With r2SCAN+rVV10, we obtain for Bi31MoAs16SeS31 [Pm] a volume per atom of 26 Å^3/atom.
With GGA-PBEsol, we obtain for Ti8N7 [P4332] a volume per atom of 10 Å^3/atom.